Computed values

At the r2SCAN level, NbVCP in No. 186 shows an absolute value of the nuclear quadrupole coupling constant of vanadium of 0.337 MHz, a highest pure quadrupole resonance frequency of vanadium of 0.072 MHz, a zz component of the C electric-field-gradient tensor in its principal axis system of 0.46 ×10²¹ V/m², a η of the EFG at C of 0.00, a zz component of the P electric-field-gradient tensor in its principal axis system of -2.15 ×10²¹ V/m² and a η of the EFG at P of 0.00.